Calculated properties

[r2SCAN] Zr48CoSi15 in P1: bulk modulus = 115 GPa
[r2SCAN] CaHf4N5 in R-3m, neutral N vacancy, N-rich: formation energy = 3.20 eV
[DD-r2SCANH with spin-orbit coupling] orthorhombic PbZrO3: calculated band gap = 4.09 eV
[r2SCAN] Sr2Cu(BO3)2 in P21/c, No. 14: ΔHf = -2.62 eV per atom
[r2SCAN] La2Ru3Ge5 in Ibam, No. 72: ρ_calc = 8.40 g/cc, decomposition energy ΔEd (compound minus competing phases) = 14 meV per atom, cohesive energy of the solid = 5.30 eV per atom, D(EF) = 0.18 per eV per atom
[r2SCAN+rVV10] AuInSe2 in R-3m, No. 166: V/N = 27.1 Å^3/atom
[r2SCAN+rVV10] SmIrIn2 in Cmcm, No. 63: crystal elongation from the Wulff construction = 1, equilibrium morphology flatness = 1.11, proportion of the equilibrium particle surface occupied by the dominant facet type = 32 %, ⟨γ⟩_Wulff = 1.31 J/m2, formation energy of a 5 nm nanoparticle = -0.447 eV per atom, equilibrium morphology sphericity = 0.95
[r2SCAN+rVV10] N2S3O5 in P21/c, No. 14, (11-1) face: IP = 8.55 eV